Simulation summary

Within r²SCAN, the In vacancy (V_{In}) in c-diindium trioxide (charge -3, on the In site with 6 O at 2.18 Å, atom: In with 6 O at 2.08 to 2.31 Å, 3.3 Å from the defect) is found to have a ground-state partial charge on indium from Bader analysis of 1.93 e and a Bader charge difference Δq of In (defective minus pristine crystal) of 0.00 e.